Simulation summary

When the Mo/o-Hf0.5Zr0.5O2/Mo stack in short circuit ((001)-oriented Pca2_1 film, (110)-oriented metal) (8 cation planes, ordered alloy film, bcc Mo strained in-plane to the film, monodomain with abrupt interfaces, P from cubic fluorite, up-polarized (bottom to top), one interstitial O between planes 7 and 8 of cations from the bottom, density one per 79 Å², neutral cell, planes numbered from the interface P points away from) is calculated with r2SCAN+rVV10 (remark: not checked against measurements; the defect may be spread over several sites), the electronic density of states D(EF) in cation layer 7 is 0.0076 per eV per cation and the electronic density of states D(EF) in cation layer 8 is 0.15 per eV per cation. When a wurtzite-phase Ga0.67Sc0.33N(0001) film with top and bottom CoAl(110) electrodes shorted together (thickness 8 cation planes, zigzag-chain ordered alloy (minority cation), CsCl-type CoAl electrodes strained to the film's lattice, abrupt monodomain model, planes counted from the electrode P points away from) is calculated with r2SCAN+rVV10 (remark: not checked against measurements; the electrode is strained by up to 6.6%), the electronic density of states D(EF) in cation layer 7 is 0.011 per eV per cation and the electronic density of states D(EF) in cation layer 8 is 0.054 per eV per cation.